DFT results

[r2SCAN+rVV10] cubic PbTe (110) deposited on monoclinic Y2SiO5 (20-1), fit 3: interfacial work of separation = 0.685 J m-2, shortest nearest-neighbour distance across the interface = 2.33 Å, interface dipole potential step ΔV = 0.992 eV
[r2SCAN+rVV10] Pnma TiSi(210) on Fm-3m Cu(100), fit 2: interfacial work of separation = 3.18 J m-2, shortest nearest-neighbour distance across the interface = 2.32 Å, contact potential difference (CPD) = -0.174 eV
[r2SCAN+rVV10 with HSE06 band edges] hexagonal Ti (0001) on top of cubic Cu2O (111) (remark: this method failed a lab check: a barrier's change between two metals on one substrate): n-type Schottky barrier height = 0.663 eV, p-type Schottky barrier height = 1.29 eV
[r²SCAN] Zr6ZnTl (Pm-3, cubic): relative mass increase Δm/m0 for the first Mg uptake step = 5.9 %
[r2SCAN+rVV10] P42/m PdS(001) on Fm-3m GeTe(100): interfacial work of separation = 1.24 J m-2, shortest nearest-neighbour distance across the interface = 2.34 Å, interface dipole potential step ΔV = 0.576 eV
[r2SCAN+rVV10] orthorhombic Bi2TeO6 (010) deposited on cubic NaCl (100): interfacial work of separation = 0.659 J m-2, shortest nearest-neighbour distance across the interface = 2.28 Å, interface dipole potential step ΔV = 1.58 eV
[r2SCAN+rVV10] rhombohedral ZnCO3 (10-14) deposited on rhombohedral GaBO3 (10-14): interfacial work of separation = 1.63 J m-2, shortest nearest-neighbour distance across the interface = 2.06 Å, interface dipole potential step ΔV = -0.574 eV
[r2SCAN+rVV10 with HSE06 band edges] hexagonal ZnO (11-20) on a cubic La2Sn2O7 (100) substrate: valence band lineup (ZnO measured from La2Sn2O7) = 0.167 eV, conduction band lineup (ZnO measured from La2Sn2O7) = -1.75 eV
[r2SCAN+rVV10 with HSE06 band edges] hexagonal MoS2 (0001) on a hexagonal MoSe2 (0001) substrate: valence band lineup (MoS2 measured from MoSe2) = -0.472 eV, conduction band lineup (MoS2 measured from MoSe2) = -0.427 eV
[r2SCAN+rVV10] cubic GaN (110) deposited on cubic InSb (110): interfacial work of separation = 1.00 J m-2, shortest nearest-neighbour distance across the interface = 2.26 Å, interface dipole potential step ΔV = 0.246 eV
[r2SCAN+rVV10] hexagonal Ti (0001) deposited on tetragonal Ba4As2O (001) (remark: this method failed a lab check: work of separation): interfacial work of separation = 1.51 J m-2
[r2SCAN with HSE06 band edges] HfSi on an AlSb (001) substrate (remark: this method failed a lab check: a barrier's change between two contacts on one III–V crystal; this method failed a lab check: a barrier's change between two nitrides or other such compounds on Si or Ge): n-type Schottky barrier height = 1.06 eV, p-type Schottky barrier height = 0.508 eV
[r2SCAN+rVV10 with HSE06 band edges] orthorhombic ZnSiN2 (010) on an orthorhombic Ca2Al2O5 (010) substrate: valence band lineup (ZnSiN2 measured from Ca2Al2O5) = 0.353 eV, conduction band lineup (ZnSiN2 measured from Ca2Al2O5) = -0.0558 eV
[r2SCAN+rVV10] cubic Ca (111) deposited on orthorhombic K2PtS2 (011) (remark: this method failed a lab check: work of separation): interfacial work of separation = 0.613 J m-2
[r2SCAN+rVV10] tetragonal Sn (100) deposited on cubic YPd3 (111): interfacial work of separation = 2.42 J m-2, shortest nearest-neighbour distance across the interface = 2.64 Å, contact potential difference (CPD) = -0.00719 eV
[r²SCAN] chalcopyrite BeSiAs2: formation energy = -0.29 eV/atom